Computed values

compound, case, theory, shortest bond length from Ce to the ligand's phenolic O [Å], longest bond length from Ce to the ligand's phenolic O [Å], shortest Ce–OH2 bond length [angstrom], maximum Ce–O distance to coordinated water [angstrom]
aqueous species Ce(C6H4O2)(H2O)7⁺, "tricapped trigonal prismatic, doublet, ligand bound by 2 phenolic O; ligand, in any protonation state: catecholate", B3LYP-D4/C-PCM with no outer waters, 2.397, 2.417, 2.625, 2.728